{"formula": "W3Nb", "sg": "Cmmm, no. 65", "case": "-1.5% biaxial strain in the (001) plane", "xc": "MACE-MPA-0 (machine-learned potential)", "V/N [Å³ per atom]": 16.3}
{"formula": "MnPt2Ni9", "sg": "P4/mmm", "xc": "PET-OMat-S (machine-learned potential)", "V/N [Å³ per atom]": 11.8}
{"formula": "Ga2Cd3Pt3", "sg": "Pm, no. 6", "xc": "PET-OMat-S (machine-learned potential)", "V/N [Å³ per atom]": 19.9}
{"formula": "OsRh3B8", "sg": "Amm2", "case": "-0.8% biaxial strain in the (001) plane", "xc": "LDA", "V/N [Å³ per atom]": 8.8}